Calculated properties

low-density a-InGaZnO4 (ρ = 4.75 g/cm³), O atom (bonded to 1 In, 1 Ga and 1 Zn; 3.07 Å from the defect) at an O vacancy holding two H (charge +2; as one H on metal and a hydroxyl; the missing O was bonded to 2 In and 1 Ga; nearest metals Ga at 1.7 Å, In at 2.0 Å, In at 2.3 Å, In at 3.6 Å and Zn at 4.6 Å)
functional: r²SCAN
remark: such values missed their lab check; a learned potential made the glass
oxygen-17 quadrupolar coupling C_Q: 5.17 MHz
ηQ: 0.39